S adsorbed on clean Al(111), coverage 1.2 nm⁻², 0.83 nm² cell | RPBE//r2SCAN+rVV10 (remark: r2SCAN+rVV10 missed its lab check on level shifts) | work function 4.15 eV | change in work function from the unmodified surface 0.13 eV
SiH2OCH(CH2N(CH3)2)(CH3)* → dmap* + SiH2* on Ni(111), dmap: 1-dimethylamino-2-propoxide | r2SCAN+rVV10//rev-vdW-DF2 (remark: the same calculation in rev-vdW-DF2 missed its lab check) | activation barrier from the adsorbed reactant 0.79 eV
CMo2 (Pbcn), r2SCAN structure, axes a < c < b | DFT-PBEsol | ballistic conductance per area (across the (111) plane) 0.731 ×10¹⁵ S/m²
gaseous SnH2(SiH3)⁻, singlet, anion of: dihydrido(silyl)tin | ωB97X-D3(BJ) | Sn-H distance (center to ligand) 1.783 Å | Sn-Si distance 2.602 Å | H-Sn-H angle 93 degrees | H-Sn-Si angle 92 degrees
LiRhAl2 (Fm-3m), r2SCAN structure | r2SCAN + Boltzmann transport with a constant mean free path (remark: not checked against measurements) | transverse orbital magnetoresistance Δρ/ρ (averaged over three axes, with field times mean free path at 100 T nm) 0.37 % | transverse orbital magnetoresistance Δρ/ρ (averaged over three axes, with field times mean free path at 1000 T nm) 15 % | longitudinal orbital magnetoresistance Δρ/ρ (averaged over three axes, with field times mean free path at 100 T nm) 0.23 % | longitudinal orbital magnetoresistance Δρ/ρ (averaged over three axes, with field times mean free path at 1000 T nm) 9.6 %
rutile SnO2 (P42/mnm), Re on Sn's site | G₀W₀@r2SCAN + r2SCAN relaxation energies (remark: spin-orbit coupling matters here, and is left out; less sure for a partly filled d or f shell; the host's gap may be too narrow; not converged with the cell's size; not checked against measurements) | transition level above valence band (+3/+2) 0.41 eV
a-In–Ga–Zn–O with cation ratio In:Ga:Zn = 1:2:1, O atom (bonded to 2 Ga and 1 Zn; 3.28 Å from the defect) at an O vacancy (charge 0; the missing O was bonded to 1 In and 2 Ga; nearest metals In at 1.6 Å, Ga at 1.7 Å, Ga at 2.9 Å, In at 3.1 Å and Zn at 3.4 Å) | DFT-r2SCAN (remark: not checked against measurements; a learned potential made the glass; includes a lasting rearrangement of the glass; with the core hole its sign may differ) | initial-state O 1s binding-energy shift (relative to its element's mean in the defect-free film) -0.16 eV | initial-state O 1s binding-energy shift (relative to the same atom without the defect) -0.28 eV
amorphous WO3 with an OH density of 4.1 nm⁻², as a model of native W oxide, bis(tert-butylimido)bis(dimethylamido)molybdenum adsorbed, 1.46 nm² cell | r2SCAN+rVV10 (remark: one patch of a glass that a learned potential made) | shortest distance from the molecule's N to the surface's W 2.20 Å | shortest distance from the molecule's Mo to the surface's O 2.30 Å | elongation of the molecule's most stretched Mo-N bond on adsorption 13 % | net Bader charge of the adsorbed molecule 0.26 e
a-In–Ga–Zn–O with cation ratio In:Ga:Zn = 1:1:4, O atom (bonded to 2 In, 1 Ga and 1 Zn; to 1 In, 1 Ga and 2 Zn without the defect; 2.71 Å from the defect) at interstitial H (charge +1; as a hydroxyl; nearest metals Zn at 2.5 Å, In at 2.6 Å, Ga at 2.7 Å, In at 2.8 Å and Zn at 2.9 Å) | DFT-r2SCAN (remark: such values missed their lab check; a learned potential made the glass) | quadrupole coupling C_Q of ¹⁷O 2.26 MHz | field-gradient asymmetry η 0.65
bare MnP-type PtSi(010) with an atomically flat surface, primitive surface cell | PBEsol+SOC + Boltzmann transport (remark: the same calculation in r2SCAN missed its lab check on pure metals) | diffuseness 1 - p of electron scattering (share of drift momentum lost, 0 if specular) 0.296 | added resistivity times thickness per surface of a thick film (averaged over current directions) 8.21 μΩ cm nm | added resistivity times thickness per surface of a thick film (current along [100]) 10.35 μΩ cm nm | added resistivity times thickness per surface of a thick film (current along [001]) 6.04 μΩ cm nm | diffuseness 1 - p of electron scattering (share of drift momentum lost, 0 if specular) (before relaxation) 0.301 | added resistivity times thickness per surface of a thick film (if it were fully diffuse) 27.76 μΩ cm nm
gas-phase dissociation BiMe3⁺ → BiMe2 + CH3⁺ | ωB97M-V//ωB97X-D3(BJ) (remark: not checked against measurements) | dissociation energy at 0 K 3.95 eV
amorphous Mo60Si15N25, melt-quenched, atoms at rest | LDA + Kubo-Greenwood on PBEsol geometries (remark: the same calculation in r2SCAN missed its lab check on glasses; a learned potential made the glass) | residual resistivity 162 μΩ cm
perovskite SrTiO3 with 1 La for Sr and 1 Al for Ti in 4 formula units, lowest arrangement found, (001) film at -3% biaxial strain, space group P2, pseudocubic axes a ≤ b | PBEsol on r2SCAN+rVV10 geometries (remark: this method missed its lab check; for one orientation of the dopants) | optical permittivity along a 5.69 | optical permittivity along b 5.83 | optical permittivity along c 5.60
reaction of adsorbed IrCl3 with adsorbed SiI3 to give adsorbed IrCl2 and SiClI3 on silicon-terminated IrSi(011) (lattice constants b < a < c) | harmonic transition-state theory on r2SCAN+rVV10//rev-vdW-DF2 (remark: the same calculation in rev-vdW-DF2 missed its lab check on barriers; a lower path, on which other bonds change too, may exist; the barrier may be far too high, as the path may not begin at the reactant's lowest pose; further bonds break past the saddle) | log10 of the backward rate constant in s⁻¹ (300 °C, per site at unit coverages) 9.8
elementary step AlH2(N(CH3)2)* → AlH2* + N(CH3)2* over the Al/Rh-terminated RhAl(110) slab | r2SCAN+rVV10//rev-vdW-DF2 (remark: the same calculation in rev-vdW-DF2 missed its lab check) | activation barrier from the adsorbed reactant 0.93 eV | energy of the transition state relative to the gas-phase reactant -2.76 eV
Q³ α-cristobalite SiO2(101) surface (4.9 SiOH nm⁻²), band of the bend of OH bonded to Si (mixed with the Si-O stretch of OH bonded to Si; motion of the slab's own bonds; 4 modes per cell) at the reacting site before the step O-H* + SiMe2(NMe2)2 → O-SiMe(NMe2)2* + CH4, 1.6 nm² cell | r2SCAN+rVV10 (remark: such values missed their lab check in r2SCAN+rVV10) | harmonic wavenumber (intensity-weighted mean) 959 cm-1 | harmonic wavenumber with D in place of H 733 cm-1